We ran harmonic transition-state theory on r2SCAN+rVV10//rev-vdW-DF2 on the reaction MoCp(CO)2(NO)* → Mo(CO)2(NO)* + (Cp)* on Mo(110) precovered with 11.4 H per nm² (1.75 nm² cell) (remark: the same calculation in rev-vdW-DF2 missed its lab check on clean surfaces' barriers; DFT didn't follow the whole path; may be too fast, as any rise to the separated fragments isn't counted) and found that its log10 of the reactive uptake coefficient at 300 °C, excluding site blocking by the layer is 0.0.

We ran harmonic transition-state theory on optB88-vdW//rev-vdW-DF2 on the reaction Ru(cymene)(chd)* → Ru(cyclo[C(CH(CH3)2)CHCHC(CH2)CHCH])(chd)* + H* on Ru(0001) precovered with 5.0 H per nm² (1.59 nm² cell, chd: 1,3-cyclohexadiene, cymene: p-cymene) (remark: the same calculation in rev-vdW-DF2 missed its lab check on clean surfaces' barriers; the search may have missed a lower arrangement of the layer; any barrier to entering the layer is left out; may be too fast, as any rise to the separated fragments isn't counted) and found that its log10 of the reactive uptake coefficient at 300 °C, excluding site blocking by the layer is 0.0.

We ran harmonic transition-state theory on r2SCAN+rVV10//rev-vdW-DF2 on the formation of 2 NH2* from N2H4* on Rh(111) at a precoverage of 4.0 NH nm⁻² (surface cell area 1.01 nm²) (remark: the same calculation in rev-vdW-DF2 missed its lab check on clean surfaces' barriers; any barrier to entering the layer is left out; the slab's lower magnetic state isn't used) and found that its log10 of the reactive uptake coefficient at 300 °C, excluding site blocking by the layer is 0.0.

We ran harmonic transition-state theory on RPBE//rev-vdW-DF2 on the reaction AlH3(N(CH3)3)* → AlH2(N(CH3)3)* + H* on Al-terminated θ-CuAl2(001) precovered with 8.2 Cl per nm² (surface cell area 1.46 nm²) (remark: the saddle has no imaginary mode on a rigid slab; the surface itself rearranges; the layer rearranges into a higher form than its reference, and a lower one may exist; any barrier to entering the layer is left out; may be too fast, as any rise to the separated fragments isn't counted) and found that its log10 of the reactive uptake coefficient at 300 °C, excluding site blocking by the layer is -5.1.

When the reaction SiH3F* → SiH2F* + H* on Si/Ti-terminated Ti5Si3(0001) is calculated with harmonic transition-state theory on RPBE//rev-vdW-DF2 (remark: the saddle has no imaginary mode on a rigid slab; its magnetic state may differ from rev-vdW-DF2's; the program warned about an electronic state; the barrier may be too low, as DFT didn't follow the whole path; it probably has a faster way to split; the saddle is mainly another motion than the bond's breaking), the reactive sticking coefficient at 300 °C (log10) is 0.0.

When the dissociation of adsorbed SiH3CH3 into adsorbed SiH2CH3 and H on F-covered, Si-terminated tetragonal MoSi2(112) (14.5 F nm⁻²) (surface cell area 1.24 nm²) is calculated with harmonic transition-state theory on RPBE//rev-vdW-DF2 (remark: the layer has a lower arrangement that the search missed; the surface itself rearranges; the layer rearranges into a higher form than its reference, and a lower one may exist; may include a further rebuilding of the surface), the log10 of the reactive uptake coefficient at 300 °C, excluding site blocking by the layer is -18.0.

We ran harmonic transition-state theory on optB88-vdW//rev-vdW-DF2 on the reaction Ir(EtCp)(cod)* → Ir(cod)* + (EtCp)* on Ir(111) precovered with 1.2 (EtCp) per nm² (1.61 nm² cell, cod: 1,5-cyclooctadiene) (remark: the same calculation in rev-vdW-DF2 missed its lab check on clean surfaces' barriers; the barrier may be too high, as the path starts above the reactants' lowest state; any barrier to entering the layer is left out; the saddle is mainly another motion than the bond's breaking; may be too fast, as any rise to the separated fragments isn't counted) and found that its log10 of the reactive uptake coefficient at 300 °C, excluding site blocking by the layer is -2.2.

When the reaction Si3H8* → SiH3SiH2SiH2* + H* on Ni-terminated δ-Ni2Si(100) (axes b < a < c) is calculated with harmonic transition-state theory on r2SCAN+rVV10//rev-vdW-DF2 (remark: the same calculation in rev-vdW-DF2 missed its lab check on barriers; the barrier may be too low, as DFT didn't follow the whole path; it probably has a faster way to split), the reactive sticking coefficient at 300 °C (log10) is 0.0.